## ZrPtNi₂Si₄ [Pm], under +4.5% shear between [010] and [001]
DFT (PBEsol) results
density of states within about 0.2 eV of the Fermi level: 0.392 states/eV per atom
energy relative to the unstrained cell: 5.624 meV/atom
shear stress: 2.741 GPa

## PbSnCSe [R3m]
DFT (LDA) results
electron effective mass: 0.32 m_e

## HfCo₅NiGe₆ [Cmm2], [100] axis strained uniaxially by +1.5%
DFT (PBEsol) results
magnetic moment: 0.0 μB/atom

## Nb₃VO₈ [P2/m]
SevenNet-0 (machine-learned potential) results
remark: without LO-TO splitting
highest zone-center phonon: 659 cm-1

## wurtzite mercury telluride, initial structure: wurtzite
PBE+D3 results
formation energy: -0.1 eV/atom
observed: HgTe (F-43m): formation enthalpy = -33.9 kJ/mol (298 K)

## Cs₂LiInI₆ [P4/mmm]
PBE+D3 results
remark: doubtful
density of states within about 0.2 eV of the Fermi level: 0.157 states/eV per atom

## Ca₃FeAl₂Si₃ [P6₃/mmc]
DFT (PBE) results
magnetic moment: 0.0 μB/atom

## CsInHf₂O₆ [P4/mmm], pressure: 9 GPa
DFT (PBEsol) results
remark: doubtful
hole mass (harmonic mean over directions): 2.128 m_e

## WC-type niobium nitride, -2.4% (101̄0) biaxial strain
DFT (r2SCAN) results
density of states within about 0.2 eV of the Fermi level: 0.094 states/eV per atom
energy relative to the unstrained cell: 31.10 meV/atom
mean in-plane stress, positive in tension: -19.59 GPa

## Cd2ZnSSe2 [I-4m2]
DFT (PBE) results
remark: without LO-TO splitting
highest zone-center phonon: 256 cm-1

## Ti₂Se₃Te [P3m1], +1% (0001) biaxial strain
DFT (LDA) results
density of states at the Fermi level: 0.486 states/eV per atom
mean in-plane stress, positive in tension: 1.157 GPa

## cesium bismuthide [Fm3̄m], pressure: 2 GPa
SevenNet-l3i5 (machine-learned potential) results
bulk modulus: 14 GPa